First-principles data

[r2SCANh] Sr4As2O (space group I4/mmm): calculated least direct gap = 2.08 eV, calculated band gap with spin-orbit coupling = 1.94 eV, density = 4.47 g/cm³, energy above competing phases = -44 meV/atom
[hybrid DFT (HSE06)] GeSSe (space group P2_1/c): calculated least direct gap = 2.94 eV
[r2SCANh] ErAG (Al5Er3O12) (remark: 4f levels left out): calculated least direct gap = 6.22 eV
[hybrid DFT (HSE06)] Sr3Nb2O8 (space group R-3m): calculated least direct gap = 5.89 eV
[hybrid DFT (HSE06)] CaFMnP (space group P4/nmm): calculated least direct gap = 1.86 eV
[hybrid DFT (HSE06)] Ba2F10Zn3 (space group C2/m): calculated least direct gap = 7.14 eV
[hybrid DFT (HSE06)] InS3Sm (space group Pnma) (remark: 4f levels left out): calculated least direct gap = 1.90 eV, calculated band gap with spin-orbit coupling = 1.66 eV
[r2SCANh] AsGePZn (space group I2_12_12_1): calculated least direct gap = 1.76 eV, calculated band gap with spin-orbit coupling = 1.65 eV, density = 4.80 g/cm³, energy above competing phases = 7 meV/atom
[hybrid DFT (HSE06)] LiVCl4 (space group C2/m): calculated least direct gap = 2.76 eV
[r2SCAN+rVV10] La3ScSe6 (space group R-3): calculated least direct gap = 2.54 eV
[hybrid DFT (HSE06)] LaNaO7Ta2 (space group I-4m2): calculated least direct gap = 4.13 eV, density = 6.53 g/cm³, energy above competing phases = 46 meV/atom
[hybrid DFT (HSE06)] CaNb3O6 (space group Immm): calculated least direct gap = 0.53 eV, calculated band gap with spin-orbit coupling = 0.50 eV, density = 5.70 g/cm³, energy above competing phases = 23 meV/atom